DFT results

Within a learned potential, on slabs that it relaxed and DFT didn't, La$_{2}$SnZn$_{5}$ in No. 63 is found to have an average surface energy of the equilibrium crystal shape from slabs relaxed with a machine-learned potential rather than DFT of 1.24 J/m^2, a fractional contribution of the dominant facet family to the Wulff surface area, using MLFF-relaxed rather than DFT-relaxed slabs of 39 %, an equilibrium morphology flatness from MLFF-optimised slabs without DFT re-optimisation of 1.06, a Wulff shape elongation (MLIP-relaxed slabs, no DFT relaxation) of 1.01 and a Wulff particle sphericity Ψ (surface slabs relaxed by a machine-learning force field, not DFT) of 0.96.
Within a learned potential, on slabs that it relaxed and DFT didn't, orthorhombic perovskite calcium zirconium trioxide is found to have an average surface energy of the equilibrium crystal shape from slabs relaxed with a machine-learned potential rather than DFT of 1.53 J/m^2, a fractional contribution of the dominant facet family to the Wulff surface area, using MLFF-relaxed rather than DFT-relaxed slabs of 43 %, an equilibrium morphology flatness from MLFF-optimised slabs without DFT re-optimisation of 1.01, a Wulff shape elongation (MLIP-relaxed slabs, no DFT relaxation) of 1.04 and a Wulff particle sphericity Ψ (surface slabs relaxed by a machine-learning force field, not DFT) of 0.94.
Within a learned potential, on slabs that it relaxed and DFT didn't, Sc$_{5}$Te$_{3}$ in No. 193 is found to have an average surface energy of the equilibrium crystal shape from slabs relaxed with a machine-learned potential rather than DFT of 0.896 J/m^2, a fractional contribution of the dominant facet family to the Wulff surface area, using MLFF-relaxed rather than DFT-relaxed slabs of 34 %, an equilibrium morphology flatness from MLFF-optimised slabs without DFT re-optimisation of 1, a Wulff shape elongation (MLIP-relaxed slabs, no DFT relaxation) of 1.05 and a Wulff particle sphericity Ψ (surface slabs relaxed by a machine-learning force field, not DFT) of 0.96.
Hg$_{3}$Rb$_{2}$Se$_{4}$ in No. 72 (face: (1 0 1)) was studied in a learned potential, on slabs that it relaxed and DFT didn't, where its average surface energy of the equilibrium crystal shape from slabs relaxed with a machine-learned potential rather than DFT equals 0.32 J/m^2, its fractional contribution of the dominant facet family to the Wulff surface area, using MLFF-relaxed rather than DFT-relaxed slabs equals 43 %, its equilibrium morphology flatness from MLFF-optimised slabs without DFT re-optimisation equals 1.11, its Wulff shape elongation (MLIP-relaxed slabs, no DFT relaxation) equals 1.299, its Wulff particle sphericity Ψ (surface slabs relaxed by a machine-learning force field, not DFT) equals 0.93 and its Wulff area fraction of {101} from slabs relaxed with a machine-learned potential and not with DFT equals 1 %.
InMoTi$_{2}$ in No. 225 was studied in a learned potential, on slabs that it relaxed and DFT didn't, where its average surface energy of the equilibrium crystal shape from slabs relaxed with a machine-learned potential rather than DFT equals 2.24 J/m^2, its fractional contribution of the dominant facet family to the Wulff surface area, using MLFF-relaxed rather than DFT-relaxed slabs equals 61 %, its equilibrium morphology flatness from MLFF-optimised slabs without DFT re-optimisation equals 1, its Wulff shape elongation (MLIP-relaxed slabs, no DFT relaxation) equals 1 and its Wulff particle sphericity Ψ (surface slabs relaxed by a machine-learning force field, not DFT) equals 0.96.
Dy$_{3}$Lu$_{2}$Se$_{7}$ in No. 12 was studied in a learned potential, on slabs that it relaxed and DFT didn't, where its average surface energy of the equilibrium crystal shape from slabs relaxed with a machine-learned potential rather than DFT equals 0.77 J/m^2, its fractional contribution of the dominant facet family to the Wulff surface area, using MLFF-relaxed rather than DFT-relaxed slabs equals 40 %, its equilibrium morphology flatness from MLFF-optimised slabs without DFT re-optimisation equals 1.17, its Wulff shape elongation (MLIP-relaxed slabs, no DFT relaxation) equals 1.01 and its Wulff particle sphericity Ψ (surface slabs relaxed by a machine-learning force field, not DFT) equals 0.90.
farringtonite (magnesium orthophosphate) was studied in a learned potential, on slabs that it relaxed and DFT didn't, where its average surface energy of the equilibrium crystal shape from slabs relaxed with a machine-learned potential rather than DFT equals 0.96 J/m^2, its fractional contribution of the dominant facet family to the Wulff surface area, using MLFF-relaxed rather than DFT-relaxed slabs equals 45 %, its equilibrium morphology flatness from MLFF-optimised slabs without DFT re-optimisation equals 1, its Wulff shape elongation (MLIP-relaxed slabs, no DFT relaxation) equals 1.351 and its Wulff particle sphericity Ψ (surface slabs relaxed by a machine-learning force field, not DFT) equals 0.91.
Ag2HgGeSeS3 in Pmn21 was studied in a learned potential, on slabs that it relaxed and DFT didn't, where its average surface energy of the equilibrium crystal shape from slabs relaxed with a machine-learned potential rather than DFT equals 0.37 J/m^2, its fractional contribution of the dominant facet family to the Wulff surface area, using MLFF-relaxed rather than DFT-relaxed slabs equals 39 %, its equilibrium morphology flatness from MLFF-optimised slabs without DFT re-optimisation equals 1.161, its Wulff shape elongation (MLIP-relaxed slabs, no DFT relaxation) equals 1.48 and its Wulff particle sphericity Ψ (surface slabs relaxed by a machine-learning force field, not DFT) equals 0.88.
BiTe in P-3m1 was studied in a learned potential, on slabs that it relaxed and DFT didn't, where its average surface energy of the equilibrium crystal shape from slabs relaxed with a machine-learned potential rather than DFT equals 0.33 J/m^2, its fractional contribution of the dominant facet family to the Wulff surface area, using MLFF-relaxed rather than DFT-relaxed slabs equals 40 %, its equilibrium morphology flatness from MLFF-optimised slabs without DFT re-optimisation equals 1.95, its Wulff shape elongation (MLIP-relaxed slabs, no DFT relaxation) equals 1 and its Wulff particle sphericity Ψ (surface slabs relaxed by a machine-learning force field, not DFT) equals 0.84.
Al$_{3}$Hf$_{5}$N in No. 193 was studied in a learned potential, on slabs that it relaxed and DFT didn't, where its average surface energy of the equilibrium crystal shape from slabs relaxed with a machine-learned potential rather than DFT equals 2.15 J/m^2, its fractional contribution of the dominant facet family to the Wulff surface area, using MLFF-relaxed rather than DFT-relaxed slabs equals 31.3 %, its equilibrium morphology flatness from MLFF-optimised slabs without DFT re-optimisation equals 1.01, its Wulff shape elongation (MLIP-relaxed slabs, no DFT relaxation) equals 1 and its Wulff particle sphericity Ψ (surface slabs relaxed by a machine-learning force field, not DFT) equals 0.97.
Within a learned potential, on slabs that it relaxed and DFT didn't, BMn$_{2}$O$_{4}$ in No. 14 is found to have an average surface energy of the equilibrium crystal shape from slabs relaxed with a machine-learned potential rather than DFT of 0.92 J/m^2, a fractional contribution of the dominant facet family to the Wulff surface area, using MLFF-relaxed rather than DFT-relaxed slabs of 59 %, an equilibrium morphology flatness from MLFF-optimised slabs without DFT re-optimisation of 1.44, a Wulff shape elongation (MLIP-relaxed slabs, no DFT relaxation) of 1.31 and a Wulff particle sphericity Ψ (surface slabs relaxed by a machine-learning force field, not DFT) of 0.83.
AlInMgTe$_{4}$ in No. 82 (face: (1 1 2)) was studied in a learned potential, on slabs that it relaxed and DFT didn't, where its average surface energy of the equilibrium crystal shape from slabs relaxed with a machine-learned potential rather than DFT equals 0.58 J/m^2, its fractional contribution of the dominant facet family to the Wulff surface area, using MLFF-relaxed rather than DFT-relaxed slabs equals 38 %, its equilibrium morphology flatness from MLFF-optimised slabs without DFT re-optimisation equals 1, its Wulff shape elongation (MLIP-relaxed slabs, no DFT relaxation) equals 1.04, its Wulff particle sphericity Ψ (surface slabs relaxed by a machine-learning force field, not DFT) equals 0.962 and its Wulff area fraction of {112} from slabs relaxed with a machine-learned potential and not with DFT equals 0.00 %.